Computed values

Task: estimate the DFT (PBE) result for a neutral Ga vacancy defect (site 3 of 4) in Ga₄As₃Sb [R3m] (supercell size: 32 atoms).
Answer: calculated occupied-unoccupied gap 0.000 eV

Q: What does DFT (PBEsol) give for Pb₃S₂Se [C2/m] (remark: doubtful)?
A: The directionally averaged hole effective mass (harmonic mean) is 0.129 mₑ.

Task: estimate the DFT (PBEsol) result for a N substitutional on O (site 3 of 4) in ScInSi₂O₇ [C2] (x_N = 4.76%).
Answer: a-axis length 6.588 angstrom, length of lattice vector b 8.599 angstrom, lattice constant c 4.738 angstrom, ⟨dNN⟩ (dopant site, 2-fold coordination) 1.680 angstrom and relative change in volume per atom 0.613 %

Task: estimate the DFT (PBEsol) result for a neutral O interstitial in rock-salt PbSe [Fm-3m] (32-atom cell, Pb-rich).
Answer: ΔEf -0.06 eV

Task: estimate the revPBE result for beta-Si₃N₄ [P6₃/m].
Answer: calculated largest eigenvalue gap in the neighborhood of the Fermi level 4.197 eV and calculated occupied-unoccupied gap 4.197 eV
Experimentally, Si3N4 (amorphous) has a band gap of 5.0 eV (stoichiometric).

Task: estimate the PBE+D3(BJ) result for Mo substituting for Nb in LuNbSe4 [P-6m2] (under -1% of biaxial strain in the (0001) plane, 1 in 4) (remark: doubtful).
Answer: electronic DOS in a window of about ±0.4 eV centered on the Fermi energy 0.727 states/eV per atom

Q: What does DFT (PBEsol) give for the (010) surface of MgCdZn2O4 [Amm2] (3.9 Å film)?
A: The mean NN distance is 1.941 angstrom, the distance between the top and bottom atomic planes of the slab is 2.806 angstrom and the minimum nearest-neighbour distance is 1.916 angstrom.

Task: estimate the DFT (PBEsol) result for Pt₃NiSi₄ [Pm].
Answer: a-axis length 5.461 angstrom, length of lattice vector b 3.527 angstrom, lattice constant c 5.877 angstrom and interaxial angle β in the conventional cell 90.23 deg